DFT results

* monoclinic K2ZrTe3 (space group P21/c): r²SCAN+rVV10 formation enthalpy -1.21 eV per atom
* RbNaSnF6 (space group Pbcn): r²SCAN calculated E_g (direct) 6.33 eV, calculated E_gap with SO coupling 6.34 eV
* tetragonal Fe2AlO4 (space group P4122): r²SCAN+U Pugh's ductility index (B/G) 2.56, longitudinal speed of sound 7.87 km s⁻¹, transverse sound velocity 3.99 km s⁻¹, average sound speed v_avg 4.47 km s⁻¹, Debye temperature (Θ_D) 612 K, minimum lattice thermal conductivity 1.9 W m⁻¹ K⁻¹
* Nb2RhPt6 (space group C2/m): r²SCAN ε_1 at 633 nm 2.2, imaginary permittivity ε″ at 633 nm 32
* monoclinic Hg2SeO2F2 (space group P2/c): r²SCAN+rVV10 average Bader volume of Hg 26.1 Å^3, average Bader volume of Se 13.5 Å^3, average Bader volume of O 13.2 Å^3, average Bader volume of F 14.6 Å^3
* rhombohedral Mg3Rh3Ge (space group R-3m): r²SCAN formation enthalpy -0.57 eV per atom
* hexagonal CuAm3GeS7 (space group P63): r²SCAN N(E_F) with SOC 0.59 per eV per atom
* triclinic C26H18Cl6FeN10S2 (space group P-1): r²SCAN+rVV10 average Bader volume of Fe 8.1 Å^3, average Bader volume of C 9.9 Å^3, average Bader volume of N 12.5 Å^3, average Bader volume of H 5.9 Å^3, average Bader volume of S 32.1 Å^3, average Bader volume of Cl 28.9 Å^3
* tetragonal MnPd12In3 (space group P4/mmm): r²SCAN average Bader volume of Mn 10.9 Å^3, average Bader volume of Pd 16.4 Å^3, average Bader volume of In 14.5 Å^3
* monoclinic Ba2CuMgFe2F14 (space group C2/c): r²SCAN+U EFG tensor eigenvalue V_zz for Fe -2.81 ×10²¹ V/m², iron electric field gradient (EFG) asymmetry parameter 0.42
* α-Sr2VO4 (space group I4/mmm): r²SCAN+U antiferromagnetic transition temperature 84 K, mean-field transition temperature T_MF 226 K, θ_CW -281 K, magnon bandwidth 114 meV, maximum spin wave speed c_max 47 km s⁻¹; vs expt.: Néel temperature 8 K (K2NiF4 type, powder, muon spin rotation), Curie-Weiss temperature 47 K (tetragonal, polycrystal, Curie-Weiss fit above 100 K, SQUID magnetometry)
* monoclinic Na2CeNpTe4 (space group P2/m): r²SCAN+rVV10 CBM effective mass 1.20 m_e